tetragonal BaCa3Sr2 (P4/mmm), Mg substituting for Sr (MgSr), 1 in 8 by HSE06 hybrid DFT (remark: doubtful: it includes the strain energy of another functional's geometry) -> substitution energy 0.07 eV
hexagonal CoW (P63/mmc), Ni substituting for Co (NiCo), 1 in 18 by HSE06 hybrid DFT -> substitution energy -0.39 eV
Sc5MoN6 (C2/m), P substituting for N (site 2 of 2), 1 in 18 by HSE06 hybrid DFT (remark: doubtful: the cells may differ in a second way, such as a distortion that only some of them made, so their differences needn't come from the stated change) -> substitution energy 2.96 eV
monoclinic Ba2BiO6Ta, Mg substituting for Bi (MgBi), 1 in 4 by r2SCAN meta-GGA -> substitution energy -2.87 eV